Crystal & Symmetry & System & Theory & Lattice thermal conductivity along c at 300 K by the Boltzmann equation in r2SCAN [W/(m K)] \\
\hline
BaZr2CoNiBiSb2 & P3m1 & temperature: 300 & r2SCAN meta-GGA & 3.50 \\
TlGeTe2 & P21/c & temperature: 300 & r²SCAN+rVV10 & 0.33 \\
Rb$_{4}$Si$_{5}$O$_{12}$ & P4$_{2}$/n & temperature: 300 & r2SCAN meta-GGA & 2.74 \\
Al$_{2}$BeSe$_{4}$ & I$\bar{4}$ & temperature: 300 & r²SCAN+rVV10 & 17.03 \\
Ga$_{2}$ZnIr & P4$_{2}$nm & temperature: 300 & r2SCAN meta-GGA & 3.45 \\
W$_{2}$AsTe$_{4}$ & P$\bar{3}$m1 & temperature: 300 & r²SCAN+rVV10 & 0.96 \\
HgP$_{2}$ & Pna2$_{1}$ & temperature: 300 & r2SCAN meta-GGA & 2.52 \\
CuBeAuGeTe4 & I-4 & temperature: 300 & r²SCAN+rVV10 & 1.60 \\